First-principles data

DFT-LDA run on (110)-oriented Pb2CdSeTe2 surface (#12), 4.2 Å film finished: E_vac − E_VBM = 5.08 eV
HISS+SOC run on (001)-oriented CsKO surface (#12), 13.5 Å film finished: E_vac − E_VBM = 2.70 eV
r²SCAN run on (010)-oriented Cs2AgNbS4 surface (#70), 14.1 Å film finished: E_vac − E_VBM = 4.80 eV
HSE run on (110)-oriented Ba2CaSeO6 surface (#225), 11.5 Å film finished: E_vac − E_VBM = 5.93 eV
HSE run on (11-20)-oriented SrSn2As2 surface (#166), 6.3 Å film finished: E_vac − E_VBM = 4.11 eV
GGA-PBEsol run on (010)-oriented Li2NbO3 surface (#12), 4.4 Å film finished: E_vac − E_VBM = 4.81 eV
r²SCAN+rVV10+SOC run on Pb2CdSe2Te (Immm), (010) surface, 6.1 Å film finished: E_vac − E_VBM = 4.62 eV
r²SCAN+D3(BJ)-ATM run on (110)-oriented Ca2Ge3O8 surface (#12), 10.3 Å film finished: E_vac − E_VBM = 6.85 eV
vdW-DF3-opt1 run on (010)-oriented YSbS3 surface (#11), 10.1 Å film finished: E_vac − E_VBM = 5.21 eV
MS-PBEl run on GaTaO4 (C2/m), (110) surface, 7.2 Å film finished: E_vac − E_VBM = 7.04 eV
DFT-LDA run on (010)-oriented Ba3MgGe2 surface (#72), 15.3 Å film finished: E_vac − E_VBM = 1.19 eV
r²SCAN run on (001)-oriented BaTeS3 surface (#62), 5.5 Å film finished: E_vac − E_VBM = 5.01 eV